formula	space group	method	result
ScNiPtAl	F-43m	DFT-r2SCAN	electrons per atom (filled shells, Al 3p) 2.5; band centre from the Fermi level (filled shells, Al 3p) -3.60 eV
CsNa2CrO4	I-42m	r2SCAN+U	electrons per atom (filled shells, Cs 5p) 5.9; band centre from the valence band top (filled shells, Cs 5p) -8.66 eV; electrons per atom (filled shells, Cr 3d) 4.0; band centre from the valence band top (filled shells, Cr 3d) -4.82 eV; electrons per atom (filled shells, O 2p) 5.0; band centre from the valence band top (filled shells, O 2p) -3.78 eV
K2MnSi4O10	P-1	r2SCAN+U	electrons per atom (filled shells, K 3p) 6.0; band centre from the valence band top (filled shells, K 3p) -12.90 eV; electrons per atom (filled shells, Mn 3d) 5.2; band centre from the valence band top (filled shells, Mn 3d) -2.08 eV; electrons per atom (filled shells, Si 3p) 0.9; band centre from the valence band top (filled shells, Si 3p) -6.40 eV
InSn3	Immm	DFT-r2SCAN	electrons per atom (filled shells, In 5s) 1.3; band centre from the Fermi level (filled shells, In 5s) -5.01 eV; electrons per atom (filled shells, In 5p) 1.8; band centre from the Fermi level (filled shells, In 5p) -3.73 eV; electrons per atom (filled shells, Sn 5s) 1.5; band centre from the Fermi level (filled shells, Sn 5s) -6.82 eV
Ti2Au3Al	P2/m	DFT-r2SCAN	electrons per atom (filled shells, Ti 3d) 2.9; band centre from the Fermi level (filled shells, Ti 3d) -1.84 eV; electrons per atom (filled shells, Au 5d) 9.6; band centre from the Fermi level (filled shells, Au 5d) -5.46 eV; electrons per atom (filled shells, Al 3p) 2.6; band centre from the Fermi level (filled shells, Al 3p) -4.41 eV
Rb3InOS2	C2/m	r2SCAN+rVV10	electrons per atom (filled shells, O 2p) 5.1; band centre from the valence band top (filled shells, O 2p) -1.63 eV; electrons per atom (filled shells, S 3p) 5.1; band centre from the valence band top (filled shells, S 3p) -0.75 eV
SrCaLa2Ni	P4/mmm	DFT-r2SCAN	electrons per atom (filled shells, La 5d) 2.5; band centre from the Fermi level (filled shells, La 5d) -1.33 eV; electrons per atom (filled shells, La 4f) 0.1; band centre from the Fermi level (filled shells, La 4f) -1.43 eV; electrons per atom (filled shells, Ni 3d) 8.9; band centre from the Fermi level (filled shells, Ni 3d) -2.34 eV
monoclinic Gd2Mo3O12	-	DFT-r2SCAN	electrons per atom (filled shells, Gd 5d) 1.1; band centre from the valence band top (filled shells, Gd 5d) -2.86 eV; electrons per atom (filled shells, Gd 4f) 7.0; band centre from the valence band top (filled shells, Gd 4f) -2.16 eV; electrons per atom (filled shells, Mo 4d) 3.4; band centre from the valence band top (filled shells, Mo 4d) -3.80 eV